Simulation summary

PET-MAD-S 1.6 (machine-learned potential) gives CsCl-type MgPd (space group Pm-3m) (under uniaxial strain of +3% in the [001] direction) a lowest optical phonon at the zone centre (negative if imaginary) of 235.8 cm⁻¹. PBE gives C40 chromium disilicide a lowest optical phonon at the zone centre (negative if imaginary) of 202.4 cm⁻¹. PBEsol predicts that ordered Hf0.5Ti0.5N (space group P4/mmm) (+3% (001) biaxial strain) has a lowest optical phonon at the zone centre (negative if imaginary) of 189.7 cm⁻¹. LDA gives ordered Sc0.75In0.25N (space group Cmmm) a lowest optical phonon at the zone centre (negative if imaginary) of 138.9 cm⁻¹. PBEsol predicts that ordered Hf0.5Zr0.5O2 (space group P-4m2) (+1.5% (100) biaxial strain) has a lowest optical phonon at the zone centre (negative if imaginary) of -37.93 cm⁻¹, a mean electronic relative permittivity of 5.348 and a long-wavelength refractive index (mean over directions) of 2.313. PBE predicts that ordered Hg0.5Zn0.5S0.5Te0.5 (space group R3m) (under 2 GPa pressure) has a lowest optical phonon at the zone centre (negative if imaginary) of 30.08 cm⁻¹. PBE+D3(BJ) gives ordered BiSbS1.5Te1.5 (space group R3m) a lowest optical phonon at the zone centre (negative if imaginary) of 21.01 cm⁻¹. PET-OMat-S+D3(BJ) (machine-learned potential) gives W4Se5Te3 (space group Pm) a lowest optical phonon at the zone centre (negative if imaginary) of 20.56 cm⁻¹. PBEsol gives scandium aluminate (space group R3m) a lowest optical phonon at the zone centre (negative if imaginary) of 205.6 cm⁻¹. MACE-MPA-0 (machine-learned potential) gives Pb2RuNbO6 (space group I4/m) a lowest optical phonon at the zone centre (negative if imaginary) of -51.07 cm⁻¹. PET-MAD-S 1.6 (machine-learned potential) gives alpha-germanium telluride (+1.6% (0001) biaxial strain, out-of-plane dimension fixed) a lowest optical phonon at the zone centre (negative if imaginary) of 103.3 cm⁻¹. PBE+D3(BJ) gives CdI2-type hafnium disulfide (uniaxial ε_[1-100] = +2%, ε⊥ = 0) a lowest optical phonon at the zone centre (negative if imaginary) of 145.0 cm⁻¹, a mean electronic relative permittivity of 8.752 and a long-wavelength refractive index (mean over directions) of 2.958. Measurements on unstrained HfS2 (P-3m1) find an electronic permittivity of 6.2 (in the basal plane, infrared reflectivity) and a refractive index of 2.49. PET-OMat-S (machine-learned potential) predicts that Ag2MgHgAs2S6 (space group P1) has a lowest optical phonon at the zone centre (negative if imaginary) of 27.50 cm⁻¹. PET-OMat-S (machine-learned potential) predicts that Pt3Li3ZnSn (space group Pmm2) has a lowest optical phonon at the zone centre (negative if imaginary) of 62.25 cm⁻¹. PBEsol predicts that ordered MgSe0.75Te0.25 (space group P3m1) has a lowest optical phonon at the zone centre (negative if imaginary) of 33.25 cm⁻¹, a mean electronic relative permittivity of 5.014 and a long-wavelength refractive index (mean over directions) of 2.239. PBEsol predicts that rock-salt aluminum nitride (-2% (111) biaxial strain) has a lowest optical phonon at the zone centre (negative if imaginary) of 508.9 cm⁻¹, a mean electronic relative permittivity of 5.044, a long-wavelength refractive index (mean over directions) of 2.246 and a birefringence (extraordinary less ordinary index) of 0.031. In the lab, unstrained AlN (P63mc) shows an electronic permittivity of 4.6 and a refractive index of 2.15 (at 413.3 nm). LDA gives SnCdO2 (space group P4mm) (constrained to the SnZnO2 lattice) a lowest optical phonon at the zone centre (negative if imaginary) of 114.2 cm⁻¹. Tersoff (force field) predicts that ordered Ge0.25Si0.75 (space group Imm2) has a lowest optical phonon at the zone centre (negative if imaginary) of 132.7 cm⁻¹. PBEsol predicts that vacancy-ordered double perovskite cesium tellurium chloride (+1% (001) biaxial strain) has a lowest optical phonon at the zone centre (negative if imaginary) of 39.20 cm⁻¹, a mean electronic relative permittivity of 3.362, a long-wavelength refractive index (mean over directions) of 1.834 and a birefringence (extraordinary less ordinary index) of 0.001. PET-OMAD-S (machine-learned potential) predicts that Ga5SbAs6 (space group Pmm2) has a lowest optical phonon at the zone centre (negative if imaginary) of 35.38 cm⁻¹. PET-MAD-S 1.6 (machine-learned potential) predicts that ScNbSi2 (space group Pmn21) (-1.2% (010) biaxial strain) has a lowest optical phonon at the zone centre (negative if imaginary) of 151.3 cm⁻¹. MACE-MPA-0 (machine-learned potential) predicts that YPb2NbO6 (space group Amm2) has a lowest optical phonon at the zone centre (negative if imaginary) of 44.32 cm⁻¹. r2SCAN predicts that titanium aluminide (space group P4/nmm) (under uniaxial strain of -0.5% in the [100] direction) has a lowest optical phonon at the zone centre (negative if imaginary) of 109.8 cm⁻¹. GFN1-xTB (tight binding) predicts that Al3P2As (space group P3m1) has a lowest optical phonon at the zone centre (negative if imaginary) of 60.25 cm⁻¹. r2SCAN gives ordered Si0.375Ge0.625 (space group Pmm2) a lowest optical phonon at the zone centre (negative if imaginary) of 87.40 cm⁻¹. PET-OMat-S (machine-learned potential) gives TiPdSi4 (space group R-3m) a lowest optical phonon at the zone centre (negative if imaginary) of 102.9 cm⁻¹. PBE+D3 gives SnZnO2 (space group P4mm) a lowest optical phonon at the zone centre (negative if imaginary) of -167.1 cm⁻¹. optB88-vdW predicts that TiSiC2 (space group R3m) has a lowest optical phonon at the zone centre (negative if imaginary) of 167.4 cm⁻¹. PET-OMat-S (machine-learned potential) predicts that ordered Sn0.5Ge0.5O2 (space group Cmmm) (-1% (001) biaxial strain) has a lowest optical phonon at the zone centre (negative if imaginary) of 100.9 cm⁻¹. SevenNet-l3i5 (machine-learned potential) gives molybdenum phosphide (space group P63/mmc) (+1% (0001) biaxial strain) a lowest optical phonon at the zone centre (negative if imaginary) of 107.8 cm⁻¹. PBEsol predicts that cuprous oxide (space group Pn-3m) (+1.2% (110) biaxial strain) has a lowest optical phonon at the zone centre (negative if imaginary) of 59.78 cm⁻¹. MACE-MPA-0 (machine-learned potential) predicts that Ca3HfCAs2 (space group P-6m2) has a lowest optical phonon at the zone centre (negative if imaginary) of 13.65 cm⁻¹.